DFT results

the F-43m phase of GaSb with Mg-for-Ga substitution at 6.25% of the Ga positions (doping level 1.1×10²¹ cm⁻³) (ordered doping with neutral centers, lattice parameters constrained to undoped r2SCAN+rVV10 values, excluding spin-orbit coupling) was studied in HSE06 on r2SCAN geometries (remark: not checked against measurements), where its Fermi level below the valence band edge equals 0.359 eV and its Fermi level below the conduction band edge equals 1.246 eV. InAlP2 (P-4m2) with Mg on 3.12% of the In sites (3.4×10²⁰ cm⁻³) (ordered alloy, periodic array of neutral dopants, at the undoped r2SCAN lattice, no spin-orbit coupling) was studied in DFT (r2SCAN) (remark: not checked against measurements), where its Fermi level below the valence band edge (undoped host with as many holes in rigid bands) equals 0.151 eV and its density of states at the Fermi level (undoped host with as many holes in rigid bands) equals 4.2e+21 per eV per cm³. Be-substituted AlSb (F-43m, 3.12% Be occupancy on the Al site, 5.4×10²⁰ cm⁻³) (ordered doping with neutral centers, lattice parameters constrained to undoped r2SCAN+rVV10 values, excluding spin-orbit coupling) was studied in DFT (r2SCAN) (remark: not checked against measurements), where its Fermi level below the valence band edge (undoped host with as many holes in rigid bands) equals 0.174 eV and its density of states at the Fermi level (undoped host with as many holes in rigid bands) equals 4.7e+21 per eV per cm³. AlAs (F-43m) with Zn on 1.56% of the Al sites (3.4×10²⁰ cm⁻³) (periodic array of neutral dopants, at the undoped r2SCAN lattice, no spin-orbit coupling) was studied in TASK on r2SCAN geometries (remark: not checked against measurements), where its Fermi level below the valence band edge (undoped host with as many holes in jellium) equals 0.091 eV. Within DFT (r2SCAN), Be-substituted SiGe (F-43m, 3.12% Be occupancy on the Si site, 7.3×10²⁰ cm⁻³) (ordered alloy, periodic dopants in charge state q = 0, undoped lattice parameters from r2SCAN, w/o SOC) (remark: not checked against measurements) is found to have a Fermi level below the valence band edge (undoped host with as many holes in rigid bands) of 0.451 eV and a density of states at the Fermi level (undoped host with as many holes in rigid bands) of 5.5e+21 per eV per cm³. c-Ge (Fd-3m) at a substitutional Zn doping level of 6.8×10²⁰ cm⁻³ (atomic fraction 1.56%) (periodic neutral impurities, r2SCAN lattice of the undoped host, spin-orbit coupling neglected, conduction band minimum taken at the L point) was studied in LAK on r2SCAN geometries (remark: not checked against measurements), where its Fermi level below the valence band edge (undoped host with as many holes in rigid bands) equals 0.486 eV and its density of states at the Fermi level (undoped host with as many holes in rigid bands) equals 4.9e+21 per eV per cm³. Within DFT (r2SCAN), diamond-structure Ge (Fd-3m) in which V replaces 1.56% of the atoms (N_V = 6.8×10²⁰ cm⁻³) (periodic neutral impurities, r2SCAN lattice of the undoped host, spin-orbit coupling neglected, conduction band minimum taken at the L point) (remark: not checked against measurements) is found to have a Fermi level below the valence band edge (undoped host with as many holes in jellium) of 0.327 eV.